Crystal; Space group; System; Method; Remark; Result
3C-SiC; F-43m; Ca on C's site, charge +2, Ca relaxed off the site, no free-carrier scattering, 1e20 defects/cm³, 300 K, relaxation-time approximation; HSE06 (partly with r2SCAN force constants) + T-matrix and Boltzmann transport; "the same calculation in r2SCAN missed its lab check on dopants that give free carriers; the defect's scattering is probably a little low; may not be converged in the phonon mesh; from a small supercell, whose images affect the defect strongly"; "phonon frequency (below which 50% of the heat is carried) 1.9 THz; phonon mean free path (below which 50% of the heat is carried) 3700 nm"
•Si≡O_3 centre near the polar-face 4H-SiC/SiO2 interface; -; 4.6 Å into the amorphous SiO2 from interface 1, the Si face, (0001), of 4H-SiC against SiO2, total charge +1, reaction: Si-H → bare Si + H on a nearby anion; HISS + transition-state theory with a kT/h prefactor; "one path at one site in one model; the products have a lower arrangement; the same calculation in HSE06 missed its lab check"; "log10 of the zero-point-corrected reverse rate per second (at 125 °C) 5.2; log10 of the zero-point-corrected reverse rate per second (at 400 °C) 8.6"
Cu(111) (clean); -; "band of the rock of CH3 bonded to Si (mixed with the antisymmetric Si-C stretch of CH3 bonded to Si; the 2nd highest in wavenumber of 3 such; 2 modes per cell) at the reacting site after the step SiMe3(NMe2) → SiMe3* + NMe2*, cell area 0.9 nm²"; rev-vdW-DF2; "such values missed their lab check in r2SCAN+rVV10; the product may have lower forms"; harmonic wavenumber (intensity-weighted mean) 710 cm-1
amorphous indium gallium zinc oxide with an atomic ratio of In:Ga:Zn = 1:4:1; -; "Ga atom (bonded to 4 O; to 5 O without the defect; 2.92 Å from the defect) at an O vacancy holding two H (charge +2; as one H on metal and a hydroxyl; the missing O was bonded to 1 In, 1 Ga and 1 Zn; nearest metals Ga at 2.0 Å, In at 2.2 Å, Zn at 2.2 Å, Ga at 3.2 Å and Ga at 3.8 Å)"; HSE06 on r2SCAN geometries; "such values missed their lab check; a learned potential made the glass"; quadrupole coupling C_Q of ⁷¹Ga 34.7 MHz
m-zirconium oxide; -; complex formed by substitutional Hf on the Zr site and substitutional Sc on the Zr site (Hf_Zr–Sc_Zr), charge -1, atom: O with 2 Zr at 2.13 to 2.24 Å, 1 Hf at 2.20 Å and 1 Sc at 2.21 Å, 2.2 Å from the defect; r2SCAN ΔSCF; such values missed their lab check; "core-level O 1s binding-energy shift (relative to the same site in the perfect crystal) -0.38 eV; core-level O 1s binding-energy shift (relative to the mean over O's sites in the perfect crystal) -0.15 eV; initial-state part of the O 1s shift (relative to the same site in the perfect crystal) -0.41 eV; final-state (screening) part of the O 1s shift (relative to the same site in the perfect crystal) 0.03 eV"
amorphous Ga-Zn mixed oxide with a molar Ga-to-Zn ratio of 5:1; -; "O atom (bonded to 3 Ga; 3.27 Å from the defect) at interstitial H (charge +1; as a hydroxyl; nearest metals Ga at 2.3 Å, Zn at 2.3 Å, Ga at 2.6 Å, Ga at 2.7 Å and Ga at 2.8 Å)"; DFT-r2SCAN; "such values missed their lab check; a learned potential made the glass; includes a lasting rearrangement of the glass"; "quadrupole coupling C_Q of ¹⁷O 4.26 MHz; field-gradient asymmetry η 0.39"
unsupported 6-cation-layer HfO2 (-111) slab cleaved from the monoclinic P21/c phase; -; adsorbate 2 H2O on each face, 2 La on Hf site(s) and 1 O vacancy per 44 Å² surface cell, dopants centred in the film; LDA on r2SCAN+rVV10 geometries; not checked against measurements; solution energy (taking up hexagonal La2O3 and giving off monoclinic HfO2) 0.882 eV per La
amorphous In-Ga-Zn oxide (In:Ga:Zn = 3:2:1); -; "In atom (bonded to 5 O; 2.93 Å from the defect) at interstitial H (charge -1; as a hydroxyl; nearest metals Ga at 2.5 Å, In at 2.7 Å, In at 2.9 Å, In at 2.9 Å and In at 3.0 Å)"; LAK on r2SCAN geometries; "such values missed their lab check, which had only other elements; a learned potential made the glass; it may ionize in a larger cell; metals trap two of the electrons, and in HSE06 such forms are almost never as stable as charge +1; includes a lasting rearrangement of the glass"; quadrupole coupling C_Q of ¹¹⁵In -61 MHz
thermal ALD growth of RhAl (RhH(PF3)4 → AlH3(N(CH3)3)) on RhAl(110) with mixed Al/Rh termination; -; doses: 10 Pa for 2 s then 100 Pa for 10 s, with 5 s purges; a mean-field microkinetic model on r2SCAN+rVV10//rev-vdW-DF2 (worse than guessing on published processes); "this model missed its lab check; growth from the precursor alone may be false; saturation is unsure, as dense layers rebuild the surface; unlimited, CVD-like growth from an endless supply of gas, off the film's composition, with solid C favoured; the co-reactant alone keeps depositing its own metal"; net Al growth per cycle (400 °C) 460000 atoms/nm²
a-SiO2 carrying 1.4 free OH nm⁻²; -; ligand transfer O* + COCl2 → O-COCl* + Cl*, which hands Cl to a top Si atom (originally bonded to 4 O), 1.45 nm² surface cell; RPBE//r2SCAN+rVV10; "not checked against measurements; one patch of a glass that a learned potential made; the site is in a strained three-membered ring; the surface is metastable, as it has a lower form"; "adsorption energy before reaction (negative if bound) 0.37 eV; reaction energy (from the separated reactants to the product) -0.40 eV; reaction energy (from the separated reactants to the product, at the best site found) -0.56 eV"
one Ar atom on free-standing monolayer h-BN with a 13-atom hole (the three rings about one B) whose 9 rim atoms each carry one H; -; -; RPBE-D3(0) on r2SCAN+rVV10 geometries; r2SCAN+rVV10 missed its lab check on the few such cases measured; adsorption energy (in its physisorption well, negative if bound) -0.135 eV
β-gallia; -; substitutional Zn on the Ga site (Zn_Ga), 4-fold O-coordinated Ga site, mean distance 1.84 Å, total magnetic moment 2 μB for q = +1 and 1 μB for q = 0, metastable configuration for q = 0; DFT-r2SCAN; "one charge would lose its carrier to a band; this method missed its lab check"; "transition level above valence band (+1/0) -0.01 eV; transition level below conduction band (+1/0) 3.03 eV"
shorted capacitor of polar (Pca21) Hf0.5Zr0.5O2 (001) on Ti-ended TiN(111) and under Mo(110); -; 8 cation planes thick, ordered alloy, rock-salt TiN and bcc Mo strained to fit the film, abrupt single-domain model, polarization counted from cubic fluorite, polarized toward the top interface, planes counted from the interface that the polarization points away from; r2SCAN+rVV10; not checked against measurements; "mean cation Bader charge in cation plane 1 2.23 e; mean cation Bader charge in cation plane 2 2.66 e; mean cation Bader charge in cation plane 3 2.67 e; mean cation Bader charge in cation plane 4 2.67 e; mean cation Bader charge in cation plane 5 2.67 e; mean cation Bader charge in cation plane 6 2.67 e"
reaction Ru(cymene)(chd)* + O* → Ru(cymene)* + cyclo[CH(O)CH2CH2CHCHCH]* on Ru(0001) precovered with 7.5 O per nm²; -; 1.59 nm² cell, chd: 1,3-cyclohexadiene, cymene: p-cymene; r2SCAN+rVV10//rev-vdW-DF2; "the same calculation in rev-vdW-DF2 missed its lab check on clean surfaces' barriers; includes a transfer of charge that depends on the cell, and is probably overstated; the path may rise further; only an estimate, as no saddle converged"; activation barrier from the separately adsorbed reactants 1.45 eV
GaN (gallium mononitride); -; complex formed by substitutional Mn on the Ga site and a Ga vacancy (Mn_Ga–V_Ga), charge -3, spin 2, about Cs symmetry, nucleus: Ga with 4 N at 1.90 to 1.95 Å, 3.23 Å from the atom with the most spin; DD-PBE0 on HSE06 geometries; may be spin-contaminated; "quadrupole coupling eQVzz/h of ⁶⁹Ga -11.6 MHz; net spin on the atom (in its Voronoi cell) 0.010 electrons"
a-HfOF2; -; reaction Hf* + 4 F* + SiI4(g) → Hf vacancy + HfF3I(g) + SiFI3(g) at a top Hf atom (originally bonded to 6 F), 1.39 nm² surface cell; ωB97M-V//r2SCAN+rVV10; "r2SCAN+rVV10 missed its lab check on which materials etch; one site of one small amorphous model"; overall reaction energy per atom removed 2.80 eV
Ir(acac)(CO)2 adsorbate on iridium (211) with an B precoverage of 2.2 per nm²; -; 1.82 nm² cell, acac: acetylacetonate; rev-vdW-DF2; this method missed its lab check on clean surfaces; adsorption energy (negative if bound) -3.53 eV
amorphous Ga-Zn mixed oxide with a molar Ga-to-Zn ratio of 1:1; -; Ga atom (bonded to 4 O at 1.81 to 1.90 Å), pristine, quenched model 6; DFT-r2SCAN; "such values missed their lab check; a learned potential made the glass"; "quadrupole coupling C_Q of ⁷¹Ga -14.8 MHz; field-gradient asymmetry η 0.57"
Co(C3H4N2)2(H2O)4³⁺ (aq); -; "octahedral, singlet, ligand bound by 2 ring N, protonated at ring N ×2; ligand, in any protonation state: pyrazole"; B3LYP-D4/C-PCM with no outer waters; -; highest harmonic wavenumber 3769 cm-1
the reaction Si3H8* → SiH3SiHSiH3* + H* on Co/Si-terminated CoSi(100) precovered with 1.3 iPr-amd per nm²; -; 1.56 nm² cell, iPr-amd: N,N'-diisopropylacetamidinate; rev-vdW-DF2; -; "Si-H distance in the transition state (breaking bond) 2.81 Å; magnitude of the transition state's imaginary frequency (rigid slab) 373 cm-1; net Bader charge on the adsorbate in the transition state -0.32 e; zero-point correction to the forward barrier -0.06 eV"
uncovered InAs(110); -; band of the antisymmetric N-C stretch of CH3 bonded to N (one mode per cell) at the reacting site after the step SiMe3(NMe2) → SiMe3* + NMe2*, cell area 1.6 nm²; rev-vdW-DF2; the product may have lower forms; harmonic wavenumber 1166 cm-1
amorphous Ga-Zn mixed oxide with a molar Ga-to-Zn ratio of 1:5; -; "O atom (bonded to 1 Ga and 2 Zn; 3.06 Å from the defect) at an O vacancy (charge 0; the missing O was bonded to 2 Ga and 1 Zn; nearest metals Ga at 1.3 Å, Ga at 1.5 Å, Zn at 2.6 Å, Zn at 3.1 Å and Zn at 3.1 Å)"; HSE06 on r2SCAN geometries; "such values missed their lab check; a learned potential made the glass"; quadrupole coupling C_Q of ¹⁷O 3.81 MHz
clean (100) surface of TiN; -; Cl atom (bonded to Ti of the surface) of the adsorbed product of the step BCl3 → BCl2* + Cl*, θ = 0.86 nm⁻²; r2SCAN+rVV10; the product may have lower forms; "bond length Cl-Ti (to the surface) 2.33 Å; height above the adsorbate-free surface's top heavy atom 2.4 Å"
(Mg, Hf) co-doped layered hexagonal GaN with 8.33% Mg and 8.33% Hf on the cation sites, layers held flat; -; lattice-matched in plane to wurtzite (0001), biaxially strained by 0%, one SQS supercell (Ga40Mg4Hf4N48); r2SCAN+rVV10; -; "volume per cation site 22.37 Å³; c/a ratio 1.535; mean in-plane stress (positive if tensile) -18.7 GPa"
BPSG with an atomic ratio B:P:Si = 3:2:14 (modeled as Si28B6P4O75); -; reaction Si-O + HCl → Si-Cl + H-O of one molecule with one Si-O bond, one bond selected for low product energy, r = 1.6 Å, CN(attacked Si) = 4 O, CN(leaving O) = 1 B + 1 Si, angle at the leaving atom 140°; r2SCAN on r2SCAN+rVV10 geometries; "the same calculation in r2SCAN+rVV10 missed its lab check on reaction energies; the glass is a bond-switching model"; reaction energy (from the free gas and the empty glass, negative if favourable) -0.01 eV
Si,Ce co-doped antipolar orthorhombic Pbca ZrO2 with 3.12% Si and 3.12% Ce on the cation sites; -; zero external stress, random alloy modelled by one Zr30SiCeO64 SQS; HSE06 on r2SCAN+rVV10 geometries; not checked against measurements; theoretical band gap (counting any defect levels) 3.98 eV
Rh(111) (clean); -; band of the antisymmetric C-H stretch of CH3 bonded to O (2 modes per cell) at the reacting site before the step OMe* + H* → MeOH (earlier: MeOH dissociates at a bond to H), cell area 1.0 nm²; r2SCAN+rVV10; such values missed their lab check in r2SCAN+rVV10; "harmonic wavenumber (intensity-weighted mean) 3090 cm-1; anharmonic wavenumber (Morse estimate) 2959 cm-1; harmonic wavenumber with D in place of H 2294 cm-1"
Zn–(Me-amd) bond cleavage in Zn(Me-amd)* on Co(0001), giving Zn* + Me-amd*; -; Me-amd: N,N'-dimethylacetamidinate; rev-vdW-DF2; the saddle has no imaginary mode on a rigid slab; "Zn-N distance in the transition state (breaking bond) 2.34 Å; net Bader charge on the adsorbate in the transition state -0.50 e; zero-point correction to the forward barrier -0.04 eV"
amorphous HfO2 with 6.7 OH per nm²; -; etch step *Hf + *OH + HF(g) + NH3(g) → *Hf-F + H2O(g) + NH3(g) (HF turning OH into H2O, with NH3 as the proton's relay), 1.19 nm² cell; r2SCAN+rVV10; one patch of a glass that a learned potential made; length of the new Hf-F bond in the product 1.94 Å
amorphous In-Ga mixed oxide with a molar In-to-Ga ratio of 2:1; -; "O atom (neighbours Ga at 1.84 Å (which has 4 O), Ga at 1.86 Å (5 O), In at 2.05 Å (6 O); 3.53 Å from the defect) at an O vacancy with one H 4.3 Å away (charge -1; as H on metal; the missing O was bonded to 2 In and 1 Ga; the metals nearest to the vacant site are In at 1.8 Å, In at 2.0 Å, In at 2.2 Å, In at 2.3 Å and In at 3.8 Å)"; HSE06 on r2SCAN geometries; "such values missed their lab check; a learned potential made the glass; it may ionize in a larger cell; metals trap two of the electrons, and in HSE06 such forms are almost never as stable as charge +1"; "quadrupole coupling C_Q of ¹⁷O 4.98 MHz; field-gradient asymmetry η 0.41"
near-interface C_O in a-SiO2/a-InGaZnO4 (model 2); -; 3.7 Å deep in a-InGaZnO4, measured from interface 1; DFT-HSE06; "one site in one model; one charge is only metastable; the glass itself may hold the carrier; includes a wider rearrangement of the stack; an unsure charge correction; this method missed its lab check"; transition level above valence band of amorphous InGaZnO4 (+6/+4) 3.36 eV
unmodified platinum (111); -; ordered monolayer of the carboxylic acid C12H22O2 (R-COOH → RCOO* + ½ H2, R = undec-10-enyl), 5 × 10¹⁴ molecules/cm², 1 per cell; rev-vdW-DF2; "this kind of calculation missed its lab check; such tilts were far too large"; tilt of the tails from the surface normal 30 degrees